We ran r2SCAN, calibrated on Sn<sub>3</sub>IrPO<sub>4</sub> in R3 (element: Sn) and found that its isomer shift of ¹¹⁹Sn is 2.58 mm/s.
We ran HSE06 with spin-orbit coupling on TlGeI<sub>2</sub>Cl in Pc and found that its Rashba coefficient of the conduction edge in HSE06 is 1.28 eV Å, its share of the conduction edge's spins on one axis in HSE06 is 99 %, its overall share of the conduction edge's spins on one axis in HSE06 is 97 %, its valley splitting of the valence edge in HSE06 is 0.000 meV and its excess of the least direct gap over the band gap with spin-orbit coupling in HSE06 is 0.01 eV.
We ran r2SCAN+rVV10 on LaMgAsI2 in P2/m and found that its density-of-states mass of the electrons is 1.33 mₑ, its electron mass in the lightest direction is 0.31 mₑ, its electron mass in the heaviest direction is 13.03 mₑ, its electrons' distance to the next band at their edge is 1.16 eV, its density-of-states mass of the holes is 1.82 mₑ and its hole mass in the lightest direction is 0.37 mₑ.
We ran PBE, from the optical spectrum on SrYSn6 in P4/mmm (wavelength: 633, thickness: 10) and found that its plasma energy of the free electrons is 5.85 eV.